Calculations on nickel on the silicon site in 3C-silicon carbide [No. 216] (3C polytype, charge +1, spin 1/2, about C3v symmetry, nucleus: C with 4 Si at 1.88 to 1.89 Å, 4.72 Å from the atom with the most spin, mean of 3 alike) with PBEsol on HSE06 geometries yield a ¹³C isotropic hyperfine parameter a$_{iso}$ of 8.65 MHz, a ¹³C anisotropic hyperfine parameter b (A∥ = a + 2b) of 2.83 MHz and a spin-up minus spin-down electron count in the atom's Voronoi cell of 0.025 electrons.
Calculations on a sodium substitutional in diamond (carbon) (charge -2, spin 1/2, about C3v symmetry, nucleus: C with 4 C at 1.47 to 1.56 Å and 1 Na at 2.46 Å, 1.47 Å from the atom with the most spin, mean of 3 alike) with PBEsol on HSE06 geometries (remark: not a gapped ground state in this method) yield a ¹³C isotropic hyperfine parameter a$_{iso}$ of -8.99 MHz, a ¹³C anisotropic hyperfine parameter b (A∥ = a + 2b) of -0.74 MHz and a spin-up minus spin-down electron count in the atom's Voronoi cell of 0.003 electrons.